[r2SCAN ΔSCF on HSE06 geometries] SiO₂ on the polar planes of Al₀.₂₅Ga₀.₇₅N, Al atom (bonded to 4 N at 1.89 to 1.92 Å; 5.9 Å into the Al0.25Ga0.75N from the interface at the metal face (0001) of Al0.25Ga0.75N) in a stack (remark: atoms' shifts narrowly missed their lab check; one small model of the interface; the frozen core made Al's shifts 12% off in test molecules): Al 2p binding energy shift relative to the average inside the Al₀.₂₅Ga₀.₇₅N layer = 0.02 eV
[HSE06 ΔSCF] o-HfO₂(100)/a-Al₂O₃ heterostructure, Al atom (bonded to 6 O at 1.79 to 2.18 Å; 0.8 Å into the amorphous Al2O3 from the interface) in a stack (remark: atoms' shifts narrowly missed their lab check; one small model of the interface; the frozen core made Al's shifts 12% off in test molecules): EB − ⟨EB⟩ for Al 2p (average taken inside the amorphous Al₂O₃) = -0.61 eV
[r2SCAN ΔSCF] amorphous Al₂O₃ capacitor with W(110) electrodes and 6.2 excess O atoms per nm², Al atom (bonded to 5 O at 1.80 to 1.93 Å; 3.0 Å into the amorphous Al2O3 from the electrode's outer plane) in a stack (remark: atoms' shifts narrowly missed their lab check; one small model of the interface; the stack has a lower, rebuilt form; the shift's zero is unsure by a few tenths of an eV; the frozen core made Al's shifts 12% off in test molecules): Al 2p core-electron binding energy shift (ΔCEBE), zeroed at the mean for amorphous Al₂O₃ lying 3 to 5.5 Å from the metal = -0.55 eV
[r2SCAN ΔSCF] ZnGaInO₄ (P2/m), Al–Al complex (Al_Ga–Al_Ga), Ga and Zn ordered in rows, charge 0, atom: Al with 5 O at 1.81 to 2.07 Å, part of the defect (remark: such values missed their lab check, which had only other elements): Al 2p core-level binding energy shift relative to substitutional Al on the Ga site in charge state 0 = 0.05 eV, initial-state component of the Al 2p XPS chemical shift, referenced to aluminum substituting for gallium in the 0 charge state = 0.03 eV, core-hole screening contribution to the Al 2p binding-energy shift with respect to substitutional Al_Ga with charge 0 = 0.02 eV
[HSE06 ΔSCF on r2SCAN geometries] wurtzite AlN (P63mc), Ag on Al's site, charge -2, atom: Al with 4 N at 1.80 to 1.91 Å, 3.1 Å from the defect (remark: such values missed their lab check, which had only other elements): Al 2p core-electron binding energy shift (ΔCEBE) relative to the pristine lattice = -1.20 eV
[r2SCAN ΔSCF on HSE06 geometries] a-Al₂O₃/a-InGaZnO₄ stack, Al atom (bonded to 3 O at 1.72 to 1.77 Å and 1 N at 1.87 Å; bonded to the added N; 0.5 Å into the amorphous Al2O3 from the interface) at an O vacancy with added NH (charge +2; 1.4 Å into the amorphous InGaZnO4 from the interface) in a stack (remark: atoms' shifts narrowly missed their lab check; one small model of the interface; includes a wider rearrangement of the stack; the passivant doesn't stay bonded at the defect; the frozen core made Al's shifts 12% off in test molecules): Al 2p binding energy shift with respect to the same atom without the defect = 0.57 eV
[LAK ΔSCF on r2SCAN geometries] Ti₃AlC–monoclinic HfO₂–Ti₃AlC junction with all three layers (001)-oriented, Al atom (bonded to 1 O at 1.83 Å and 8 Ti at 2.67 to 3.16 Å; bonded to the added O; 4.1 Å into the electrode from the electrode's outer plane) at interstitial O (4.1 Å into the electrode from the electrode's outer plane) in a stack (remark: atoms' shifts narrowly missed their lab check; one small model of the interface; the stack's own moments are left out; the frozen core made Al's shifts 12% off in test molecules): Al 2p CLS vs. the average BE in the defect-free electrode interior = 0.46 eV
[PBEsol ΔSCF on HSE06 geometries] fully strained Al₀.₂₅Ga₀.₇₅N on (0001) GaN, Al atom (bonded to 4 N at 1.83 to 2.29 Å; 2.7 Å from the defect's centre; 1.7 Å into the Al0.25Ga0.75N from the interface at the N face (000-1) of GaN) at an N vacancy (charge +3; 0.9 Å into the GaN from the interface at the N face (000-1) of GaN) in a stack (remark: atoms' shifts narrowly missed their lab check; one small model of the interface; the alloy is an ordered stand-in; the frozen core made Al's shifts 12% off in test molecules): Al 2p binding energy shift with respect to the same atom without the defect = 1.45 eV, contribution of initial-state effects to the aluminum 2p XPS shift compared with the same atom without the defect = 1.47 eV, final-state relaxation contribution to the Al 2p BE shift vs. the same atom with no defect = -0.02 eV
[r2SCAN ΔSCF] wurtzite GaN (P6₃mc), Al–O complex (Al_Ga–O_N), charge +1, atom: Al with 3 N at 1.87 to 1.88 Å and 1 O at 1.90 Å, part of the defect (remark: such values missed their lab check, which had only other elements): Al 2p core-level binding energy shift relative to substitutional Al on the Ga site in charge state 0 = 0.92 eV, initial-state component of the Al 2p XPS chemical shift, referenced to aluminum substituting for gallium in the 0 charge state = 0.85 eV, core-hole screening contribution to the Al 2p binding-energy shift with respect to substitutional Al_Ga with charge 0 = 0.07 eV
[HSE06 ΔSCF on r2SCAN geometries] α-Al₂O₃, O monovacancy (V_O), charge +2, atom: Al with 5 O at 1.78 to 1.94 Å, 2.2 Å from the defect (remark: such values missed their lab check, which had only other elements): Al 2p core-electron binding energy shift (ΔCEBE) relative to the pristine lattice = 1.07 eV
[HSE06 ΔSCF] amorphous Al2O3 on amorphous InGaZn4O7, Al atom (bonded to 4 O at 1.70 to 1.80 Å; 1.8 Å from the defect's centre; 3.3 Å into the amorphous Al2O3 from the interface) at an O vacancy (charge +2; 5.1 Å into the amorphous Al2O3 from the interface) in a stack (remark: atoms' shifts narrowly missed their lab check; one small model of the interface; includes a wider rearrangement of the stack; the frozen core made Al's shifts 12% off in test molecules): Al 2p XPS peak shift toward higher binding energy from the average position inside the amorphous Al₂O₃ before the defect is introduced = 0.69 eV
[HSE06 ΔSCF on r2SCAN geometries] diamond cubic Si, Al–Li complex (Al_Si–Liᵢ), charge 0, atom: Al with 4 Si at 2.37 to 2.47 Å and 1 Li at 2.44 Å, part of the defect (remark: such values missed their lab check, which had only other elements; one k-point can split like atoms by about 0.3 eV): Al 2p core-level binding energy shift relative to substitutional Al on the Si site in charge state -1 = 0.57 eV
[PBEsol ΔSCF on HSE06 geometries] a-Al₂O₃/a-In₃GaZn₂O₈ stack, Al atom (bonded to 4 O at 1.77 to 2.04 Å and 1 N at 2.00 Å; bonded to the added N; 0.3 Å into the amorphous In3GaZn2O8 from the interface) at an O vacancy with added NH (charge 0; 1.1 Å into the amorphous In3GaZn2O8 from the interface) in a stack (remark: atoms' shifts narrowly missed their lab check; one small model of the interface; the frozen core made Al's shifts 12% off in test molecules): Al 2p binding energy shift with respect to the same atom without the defect = -0.18 eV, contribution of initial-state effects to the aluminum 2p XPS shift compared with the same atom without the defect = -0.11 eV, final-state relaxation contribution to the Al 2p BE shift vs. the same atom with no defect = -0.07 eV
[PBEsol ΔSCF on HSE06 geometries] Al₂O₃/GaN(0001) interface, Al atom (bonded to 3 O at 1.74 to 1.85 Å and 1 Al at 2.65 Å; 1.6 Å from the defect's centre; 4.6 Å into the amorphous Al2O3 from the interface at the Ga face (0001) of GaN) at an O vacancy (charge 0; 4.8 Å into the amorphous Al2O3 from the interface at the Ga face (0001) of GaN) in a stack (remark: atoms' shifts narrowly missed their lab check; one small model of the interface; the glass has partly ordered; the frozen core made Al's shifts 12% off in test molecules): Al 2p binding energy shift with respect to the same atom without the defect = -0.66 eV, contribution of initial-state effects to the aluminum 2p XPS shift compared with the same atom without the defect = -0.13 eV, final-state relaxation contribution to the Al 2p BE shift vs. the same atom with no defect = -0.53 eV
[HSE06 ΔSCF] a-Al₂O₃/a-SiO₂ stack, Al atom (bonded to 1 F at 1.74 Å, 3 O at 1.76 to 2.09 Å and 1 Si at 2.40 Å; bonded to the added F; 2.2 Å into the amorphous Al2O3 from the interface) at an O vacancy with added F (charge -1; 1.1 Å into the amorphous Al2O3 from the interface) in a stack (remark: atoms' shifts narrowly missed their lab check; one small model of the interface; atoms move off their sites; the frozen core made Al's shifts 12% off in test molecules): Al 2p binding energy shift with respect to the same atom without the defect = -0.63 eV
[PBEsol ΔSCF on HSE06 geometries] Al₂O₃/Al₀.₂₅Ga₀.₇₅N(0001) interface, Al atom (bonded to 5 O at 1.77 to 1.99 Å; 2.1 Å from the defect's centre; 1.9 Å into the amorphous Al2O3 from the interface at the Ga face (0001) of Al0.25Ga0.75N) at an O vacancy (charge +2; 0.8 Å into the amorphous Al2O3 from the interface at the Ga face (0001) of Al0.25Ga0.75N) in a stack (remark: atoms' shifts narrowly missed their lab check; one small model of the interface; the glass has partly ordered; the frozen core made Al's shifts 12% off in test molecules; includes this model's interface dipole): Al 2p binding energy minus its average over interior sites of the Al₀.₂₅Ga₀.₇₅N without the defect = 1.80 eV, initial-state part of ΔEB(Al 2p) w.r.t. the mean EB of interior sites in Al₀.₂₅Ga₀.₇₅N with the defect absent = 1.21 eV, ΔEB(Al 2p), final-state component, referred to the average line inside the Al₀.₂₅Ga₀.₇₅N in the defect-free structure = 0.59 eV
[PBEsol ΔSCF on HSE06 geometries] amorphous ZrO2 on amorphous Al2O3, Al atom (bonded to 4 O at 1.82 to 2.05 Å; 1.8 Å from the defect's centre; 0.1 Å into the amorphous Al2O3 from the interface) at an O vacancy (charge 0; 0.6 Å into the amorphous ZrO2 from the interface) in a stack (remark: atoms' shifts narrowly missed their lab check; one small model of the interface; the frozen core made Al's shifts 12% off in test molecules): Al 2p XPS peak shift toward higher binding energy from the average position inside the amorphous Al₂O₃ before the defect is introduced = -0.21 eV, initial-state contribution to the Al 2p core-level shift relative to the mean line position inside defect-free amorphous Al₂O₃ = 0.77 eV, Al 2p final-state shift, referenced to the mean peak position in the interior of the pristine amorphous Al₂O₃ = -0.98 eV
[r2SCAN ΔSCF] rutile SnO₂ (P4₂/mnm), Al–vacancy complex (Al_Sn–V_O), charge +1, atom: Al with 5 O at 1.77 to 1.92 Å, part of the defect (remark: such values missed their lab check, which had only other elements): Al 2p core-level binding energy shift relative to substitutional Al on the Sn site in charge state -1 = 0.61 eV, initial-state component of the Al 2p XPS chemical shift, referenced to aluminum substituting for tin in the -1 charge state = 0.58 eV, core-hole screening contribution to the Al 2p binding-energy shift with respect to substitutional Al_Sn with charge -1 = 0.03 eV
[HSE06 ΔSCF] amorphous Al₂O₃ on cubic bixbyite In₂O₃(001), Al atom (bonded to 5 O at 1.82 to 1.94 Å; 5.6 Å into the amorphous Al2O3 from the interface) in a stack (remark: atoms' shifts narrowly missed their lab check; one small model of the interface; the frozen core made Al's shifts 12% off in test molecules): EB − ⟨EB⟩ for Al 2p (average taken inside the amorphous Al₂O₃) = 0.14 eV
[r2SCAN ΔSCF on HSE06 geometries] Al₂O₃/As-terminated In₀.₅Ga₀.₅As(001), Al atom (bonded to 4 O at 1.71 to 1.88 Å; 5.8 Å into the amorphous Al2O3 from the interface) in a stack (remark: atoms' shifts narrowly missed their lab check; one small model of the interface; the alloy is an ordered stand-in; the frozen core made Al's shifts 12% off in test molecules): EB − ⟨EB⟩ for Al 2p (average taken inside the amorphous Al₂O₃) = -0.36 eV
[LAK ΔSCF on r2SCAN geometries] amorphous Al₂O₃ sandwiched between TiN(001) electrodes, Al atom (bonded to 6 O at 1.87 to 2.19 Å; 3.9 Å into the amorphous Al2O3 from the electrode's outer plane) in a stack (remark: atoms' shifts narrowly missed their lab check; one small model of the interface; the stack has a lower, rebuilt form; the shift's zero is unsure by a few tenths of an eV; the frozen core made Al's shifts 12% off in test molecules): Al 2p core-electron binding energy shift (ΔCEBE), zeroed at the mean for amorphous Al₂O₃ lying 3 to 5.5 Å from the metal = 0.09 eV
[HSE06 ΔSCF on HSE06+D3(BJ) geometries] amorphous Al₂O₃ film on SnO(001), Al atom (bonded to 4 O at 1.74 to 1.81 Å; 5.7 Å into the amorphous Al2O3 from the interface) in a stack (remark: atoms' shifts narrowly missed their lab check; one small model of the interface; the frozen core made Al's shifts 12% off in test molecules): EB − ⟨EB⟩ for Al 2p (average taken inside the amorphous Al₂O₃) = -0.02 eV
[r2SCAN ΔSCF on HSE06 geometries] amorphous Al₂O₃ on (-201) β-Ga₂O₃, Al atom (bonded to 6 O at 1.83 to 2.06 Å; 2.2 Å into the amorphous Al2O3 from the interface) in a stack (remark: atoms' shifts narrowly missed their lab check; one small model of the interface; the glass has partly ordered; the frozen core made Al's shifts 12% off in test molecules): EB − ⟨EB⟩ for Al 2p (average taken inside the amorphous Al₂O₃) = -0.23 eV
[PBEsol ΔSCF on r2SCAN geometries] m-ZrO₂, Al–F complex (Al_Zr–F_O), charge 0, on the O site with 3 Zr at 2.05 to 2.16 Å, atom: Al with 5 O at 1.84 to 2.00 Å and 1 F at 2.36 Å, part of the defect (remark: such values missed their lab check, which had only other elements): Al 2p core-level binding energy shift relative to substitutional Al on the Zr site in charge state -1 = 0.26 eV
[HSE06 ΔSCF on HSE06+D3(BJ) geometries] a-Al₂O₃ on monolayer WSe₂, Al atom (bonded to 6 O at 1.84 to 2.04 Å; 6.1 Å into the amorphous Al2O3 from the interface) in a stack (remark: atoms' shifts narrowly missed their lab check; one small model of the interface; the frozen core made Al's shifts 12% off in test molecules): EB − ⟨EB⟩ for Al 2p (average taken inside the amorphous Al₂O₃) = -0.30 eV
[r2SCAN ΔSCF on HSE06 geometries] Si₃N₄ on the polar planes of Al₀.₂₅Ga₀.₇₅N, Al atom (bonded to 1 H at 1.60 Å and 3 N at 1.91 to 1.92 Å; 0.7 Å into the Al0.25Ga0.75N from the interface at the metal face (0001) of Al0.25Ga0.75N) in a stack (remark: atoms' shifts narrowly missed their lab check; one small model of the interface; the frozen core made Al's shifts 12% off in test molecules): Al 2p binding energy shift relative to the average inside the Al₀.₂₅Ga₀.₇₅N layer = -0.29 eV
[PBEsol ΔSCF on r2SCAN geometries] C (Fd-3m), Al–O complex (Al_C–O_C), charge +1, atom: Al with 1 O at 1.75 Å and 3 C at 1.76 Å, part of the defect (remark: such values missed their lab check, which had only other elements): Al 2p core-level binding energy shift relative to substitutional Al on the C site in charge state -1 = 3.10 eV
[PBEsol ΔSCF on HSE06 geometries] o-Hf₀.₅Zr₀.₅O₂(100)/a-Al₂O₃ heterostructure, Al atom (bonded to 4 O at 1.76 to 1.83 Å; 3.3 Å from the defect's centre; 3.8 Å into the amorphous Al2O3 from the interface) at interstitial H (charge +1; 1.5 Å into the amorphous Al2O3 from the interface) in a stack (remark: atoms' shifts narrowly missed their lab check; one small model of the interface; the alloy is an ordered stand-in; the frozen core made Al's shifts 12% off in test molecules): Al 2p XPS peak shift toward higher binding energy from the average position inside the amorphous Al₂O₃ before the defect is introduced = 0.18 eV, initial-state contribution to the Al 2p core-level shift relative to the mean line position inside defect-free amorphous Al₂O₃ = 0.21 eV, Al 2p final-state shift, referenced to the mean peak position in the interior of the pristine amorphous Al₂O₃ = -0.03 eV
[HSE06 ΔSCF on r2SCAN geometries] zinc-blende AlAs (F-43m), As monovacancy (V_As), charge -1, atom: Al with 3 As at 2.48 to 2.68 Å and 1 Al at 2.86 Å, 2.1 Å from the defect (remark: such values missed their lab check, which had only other elements): Al 2p core-electron binding energy shift (ΔCEBE) relative to the pristine lattice = -0.46 eV
[HSE06 ΔSCF on r2SCAN geometries] β-Si₃N₄, Al–O complex (Al_Si–Oᵢ), charge -1, atom: Al with 4 N at 1.84 to 1.95 Å and 1 O at 1.88 Å, part of the defect (remark: such values missed their lab check, which had only other elements): Al 2p core-level binding energy shift relative to substitutional Al on the Si site in charge state -1 = 0.29 eV